Simulation summary

With HSE06, we obtain for tetragonal ordered Al₀.₂In₀.₄Ga₀.₄P [I-4m2, tetragonal] (remark: doubtful: it includes the strain energy of another functional's geometry) an excess enthalpy over a mechanical mixture of I-4m2 In₃Ga₂P₅ and I-4m2 Al₃Ga₂P₅ of 7.335 meV per atom.